r2SCAN+rVV10 gives amorphous Se44Ge35Sb21 (remark: a learned potential made the glass) a density ρ of 5.01 g/cc.
r2SCAN+rVV10 gives amorphous SnO2-In2O3-Al2O3-ZnO (24.5 mol% ZnO, 19 mol% In2O3 and 17 mol% Al2O3, balance SnO2) (remark: a learned potential made the glass) an average Born effective charge of Al of 2.81 e, an average Born effective charge of In of 3.28 e, an average Born effective charge of O of -2.04 e, an average Born effective charge of Sn of 3.99 e and an average Born effective charge of Zn of 2.14 e.
r2SCAN+rVV10 predicts that amorphous Si75P14Al11 oxide (remark: a learned potential made the glass) has a density ρ of 2.272 g/cc, a modulus of elasticity of 66.943 GPa, a mean cation coordination number of 4.000, an average bond length d_avg of 1.622 Å and a per-atom formation energy of -2.880 eV/atom.
r2SCAN+rVV10 gives amorphous HfO2-La2O3-Ta2O5-TiO2 (15 mol% La2O3, 10 mol% Ta2O5 and 8.8 mol% TiO2, balance HfO2) (remark: a learned potential made the glass) a density ρ of 8.045 g/cc, a modulus of elasticity of 118.747 GPa, a mean cation coordination number of 6.461, an average bond length d_avg of 2.189 Å and a per-atom formation energy of -3.615 eV/atom.
r2SCAN+rVV10 predicts that amorphous SiO2-BaO-PbO-TeO2 (28 mol% BaO, 22 mol% PbO and 12 mol% TeO2, balance SiO2) (remark: a learned potential made the glass) has an optical dielectric constant of 3.33 and a static dielectric constant κ of 13.0.
r2SCAN+rVV10 predicts that amorphous SiO2-GeO2-SrO (25 mol% GeO2 and 24 mol% SrO, balance SiO2) (remark: a learned potential made the glass) has an optical dielectric constant of 2.55 and a static dielectric constant κ of 6.74.
HSE06 predicts that Mo incorporated on the Al site (Mo(Al)) in amorphous Al0.5N0.5 (remark: this method missed its lab check in oxides; a learned potential made the glass; often inside a band) has a site-to-site standard deviation of the vertical transition level (+2 → +3) relative to the valence band maximum of 0.16 eV and a site-to-site standard deviation of the vertical transition level (0 → -1) relative to the valence band maximum of 0.45 eV.
r2SCAN+rVV10 gives amorphous Ga42Ge30W20In8 oxide (remark: a learned potential made the glass) an optical dielectric constant of 3.15 and a static dielectric constant κ of 8.88.
r2SCAN+rVV10 gives amorphous Se40Ge28Si24As8 (remark: a learned potential made the glass) a density ρ of 4.15 g/cc.
r2SCAN+rVV10 gives amorphous La2O3-ZrO2-TeO2 (36.1 mol% La2O3 and 9.5 mol% TeO2, balance ZrO2) (remark: a learned potential made the glass) a density ρ of 5.80 g/cc.
r2SCAN+rVV10 predicts that amorphous C0.4H0.38Si0.22 (ρ = 1.772 g/cm³) (remark: a learned potential made the glass) has a Cahill–Pohl κ_min at room temperature of 1.5 W/m-K, a high-temperature k_min from the Cahill model of 1.9 W/m-K, a longitudinal acoustic velocity of 7.51 km/s and a transverse sound velocity of 4.61 km/s.
r2SCAN+rVV10 predicts that amorphous Sb53Te26Se21 (remark: a learned potential made the glass) has an optical dielectric constant of 19.2 and a static dielectric constant κ of 40.8.
r²SCAN gives amorphous Al95Hf5 oxide (remark: a learned potential made the glass) a dielectric constant κ (static) of 8.562.
HSE06 predicts that H incorporated on the O site (H(O)) in amorphous Zn0.2Sn0.2O0.6 (remark: this method failed its lab check; a learned potential made the glass; often metastable) has a CTL standard deviation across sites, (+1/-1), relative to E_VBM of 0.27 eV.
r2SCAN+rVV10 gives amorphous La2O3-TiO2-ZrO2 (35.8 mol% ZrO2 and 23.5 mol% La2O3, balance TiO2) (remark: a learned potential made the glass) an optical dielectric constant of 4.57 and a static dielectric constant κ of 24.6.
r2SCAN+rVV10 predicts that amorphous In0.64Ga0.36O1.5 (remark: a learned potential made the glass; this method failed its lab check; its conductivities tend to be low) has a diffuson thermal conductivity (Allen-Feldman) at room temperature of 0.806 W/m-K and a thermal diffusivity D at room temperature of 0.318 mm²/s.
r2SCAN+rVV10 predicts that amorphous Si0.7Al0.3O1.02N0.55 (remark: a learned potential made the glass) has a Cahill–Pohl κ_min at room temperature of 1.4 W/m-K, a high-temperature k_min from the Cahill model of 1.8 W/m-K, a longitudinal acoustic velocity of 8.02 km/s and a transverse sound velocity of 4.54 km/s.
r2SCAN+rVV10 gives amorphous Si71H19O10 (ρ = 2.207 g/cm³) (remark: a learned potential made the glass) a modulus of elasticity of 93.248 GPa, an average atomic coordination of 3.752, an average bond length d_avg of 2.248 Å, a per-atom formation energy of -0.213 eV/atom and a pressure of 1.642 GPa.
r2SCAN+rVV10 predicts that amorphous Si–N–H (40 at.% Si, 50 at.% N and 10 at.% H, ρ = 2.869 g/cm³) (remark: a learned potential made the glass; this method failed its lab check; its conductivities tend to be low) has an Allen–Feldman thermal conductivity κ_AF at T = 600 K of 1.72 W/m-K.
r2SCAN+rVV10 gives amorphous HfO2-Al2O3-TiO2 (21.2 mol% Al2O3 and 15.8 mol% TiO2, balance HfO2) (remark: a learned potential made the glass; this method failed its lab check; its conductivities tend to be low) a diffuson thermal conductivity (Allen-Feldman) at room temperature of 0.927 W/m-K and a thermal diffusivity D at room temperature of 0.358 mm²/s.
r2SCAN+rVV10 gives amorphous Ta2O5-ZrO2 (43.8 mol% ZrO2, balance Ta2O5) (remark: a learned potential made the glass; this method failed its lab check; its conductivities tend to be low) an Allen–Feldman thermal conductivity κ_AF at T = 100 K of 0.387 W/m-K, an Allen–Feldman thermal conductivity κ_AF at T = 150 K of 0.526 W/m-K, an Allen–Feldman thermal conductivity κ_AF at T = 200 K of 0.626 W/m-K, an Allen–Feldman thermal conductivity κ_AF at T = 250 K of 0.700 W/m-K, an Allen–Feldman thermal conductivity κ_AF at T = 400 K of 0.825 W/m-K and an Allen–Feldman thermal conductivity κ_AF at T = 500 K of 0.866 W/m-K.
r²SCAN predicts that amorphous SiO2/La2O3-doped HfO2 (8.6 mol% SiO2 and 7.5 mol% La2O3) (remark: a learned potential made the glass) has a dielectric constant κ (static) of 18.203.
r²SCAN gives amorphous W74N21Al5 (remark: a learned potential made the glass; this method failed its lab check) a sum of electronic and vibrational thermal conductivities at room temperature of 4.47 W/m-K, a κ_e at room temperature of 3.96 W/m-K and a phonon thermal conductivity at room temperature of 0.51 W/m-K.
r2SCAN+rVV10 predicts that amorphous In0.88Sn0.12O1.56 (remark: a learned potential made the glass) has a density ρ of 6.798 g/cc, a modulus of elasticity of 108.484 GPa, a mean cation coordination number of 5.655, an average bond length d_avg of 2.148 Å and a per-atom formation energy of -1.778 eV/atom.
r2SCAN+rVV10 gives amorphous Ge48Se27Te25 (remark: a learned potential made the glass; this method failed its lab check; its conductivities tend to be low) a diffuson thermal conductivity (Allen-Feldman) at room temperature of 0.187 W/m-K and a thermal diffusivity D at room temperature of 0.133 mm²/s.
r²SCAN gives amorphous Si0.63Y0.37O1.41N0.27 (remark: a learned potential made the glass) a ΔE_form of -2.914 eV/atom.
r2SCAN+rVV10 predicts that amorphous Se60S29Ag11 (remark: a learned potential made the glass; this method failed its lab check; its conductivities tend to be low) has an Allen–Feldman thermal conductivity κ_AF at T = 600 K of 0.151 W/m-K.
r2SCAN+rVV10 predicts that amorphous Te46Ge35Se19 (remark: a learned potential made the glass; this method failed its lab check; its conductivities tend to be low) has a diffuson thermal conductivity (Allen-Feldman) at room temperature of 0.135 W/m-K and a thermal diffusivity D at room temperature of 0.110 mm²/s.
r2SCAN+rVV10 predicts that amorphous BaO/ZrO2-doped TiO2 (10 mol% BaO and 5 mol% ZrO2) (remark: a learned potential made the glass; this method failed its lab check; its conductivities tend to be low) has an Allen–Feldman thermal conductivity κ_AF at T = 100 K of 0.471 W/m-K, an Allen–Feldman thermal conductivity κ_AF at T = 150 K of 0.690 W/m-K, an Allen–Feldman thermal conductivity κ_AF at T = 200 K of 0.849 W/m-K, an Allen–Feldman thermal conductivity κ_AF at T = 250 K of 0.964 W/m-K, an Allen–Feldman thermal conductivity κ_AF at T = 400 K of 1.15 W/m-K and an Allen–Feldman thermal conductivity κ_AF at T = 500 K of 1.21 W/m-K.
r²SCAN gives amorphous Hf67Al23La5Si5 oxide (remark: a learned potential made the glass) a dielectric constant κ (static) of 15.065.
r2SCAN+rVV10 gives amorphous Se55As33Ga12 (remark: a learned potential made the glass) an average Born effective charge of As of 1.43 e, an average Born effective charge of Ga of 2.50 e and an average Born effective charge of Se of -1.40 e.
r2SCAN+rVV10 predicts that amorphous Ti45Ta38Ba17 oxide (remark: a learned potential made the glass) has a density ρ of 5.85 g/cc.